| Compound | Space group | Theory | HSE06 lowest direct band gap minus fundamental band gap, both including spin–orbit coupling [eV] |
|---|---|---|---|
| cubic Ca2ClP | Fd-3m | HSE06 with spin-orbit coupling | 0.00 |